DFT results

With HSE06, we obtain for KLaO6Ti2 in P4/mmm, no. 123 (-2.4% biaxial strain in the (001) plane) a calculated band-gap energy of 3.50 eV. With LDA+U, we obtain for rhodochrosite (CMnO3) a calculated band-gap energy of 3.49 eV.